DFT results

1. trigonal Cd2 Pb4 Se5 Te1 (space group No. 164): HSE06 formation enthalpy -0.57 eV per atom
2. tetragonal Au1 Cu1 Ge2 La1 (space group No. 119): r²SCAN formation enthalpy -0.62 eV per atom
3. Ta2NbN3 (space group Amm2): PBEsol formation enthalpy -1.37 eV per atom
4. monoclinic S1 Se1 Ta1 (space group No. 8): HSE06+D3(BJ) formation enthalpy -1.07 eV per atom